Calculations on the trigonal Cu2InAlO4(11-20) surface (space group #164) (4.6 Å thick layer) with PBEsol yield a computed smallest direct gap of 0.438 eV.
Calculations on a (110)-oriented surface of galena (lead(II) sulfide) (space group #225) (12.5 Å thick layer) with PBE yield an ionization potential of 4.34 eV. As measured, PbS (Fm-3m) has an ionisation energy of 5 eV (photoemission threshold).
With PET-MAD-S 1.6 (machine-learned potential), we obtain for As substituting for Te (AsTe) (site 2 of 4) in triclinic Sb2SeTe2 (space group #1) (1 out of 12) (remark: doubtful: it includes the strain energy of another functional's geometry) a substitution energy of 0.65 eV.
Calculations on the L12-ordered Au3Cu(111) surface (4.6 Å thick layer) with SCAN yield a work function of 5.32 eV.
Calculations on trigonal SiWN2 (space group #156) with MACE-MPA-0 (machine-learned potential) yield an energy of formation of -0.59 eV per atom.
Calculations on monoclinic Li8H6O6BrCl (space group #6) with PBEsol yield a mean electron mass of 0.54 electron masses.
With LDA, we obtain for the rhombohedral Sn2CGe(11-20) surface (space group #160) (7.8 Å thick layer) an ionization potential of 4.40 eV.
Calculations on a (110) thin film of cobalt aluminide (CoAl) (≈10 Å thick, Al → Pt substitution at the outermost Al sites) with PBEsol yield a work function of 5.40 eV.